formula  symmetry  case  functional  result
Cu<sub>14</sub>MgO<sub>16</sub>  P-1, No. 2  -  r2SCAN+U+rVV10  density 6.20 g/cm³; energy above competing phases 54 meV/atom
Ba4CuNiTi2O12  Cm  compare: mixture  LDA against the same mixture relaxed again  energy in LDA above the mixture of its competing phases 29 meV per atom